First-principles data

[the RPA on formation and cohesion (on r2SCAN's orbitals)] Rh2FeSb (I4/mmm, tetragonal): atomisation energy per atom within the random phase approximation (RPA) = 4.87 eV/atom, random-phase-approximation (RPA) formation energy = -0.31 eV/atom